Simulation summary

We ran rev-vdW-DF2 on cyclo[CH(SiH3)CHCHCHCH] adsorbate on the Ru/Si-terminated (110) facet of RuSi (CsCl type) and found that its vibrational zero-point energy change accompanying adsorption is -0.03 eV, its net adsorbate charge (Bader partitioning of the electron density) is -0.17 e, its work-function difference between the surface with and without the adsorbate, one adsorbate per 0.97 nm² is -0.95 eV and its highest harmonic vibrational frequency of the adsorbate is 3105 cm-1.
When RhCp(CO)2 adsorbed on Si-terminated MnP-type RhSi(011) (axes b < a < c) is calculated with rev-vdW-DF2 (remark: some starts fell apart, so it may be short-lived), the vibrational zero-point energy change accompanying adsorption is -0.01 eV, the net adsorbate charge (Bader partitioning of the electron density) is -0.41 e, the work-function difference between the surface with and without the adsorbate, one adsorbate per 1.58 nm² is -0.45 eV and the highest harmonic vibrational frequency of the adsorbate is 3163 cm-1.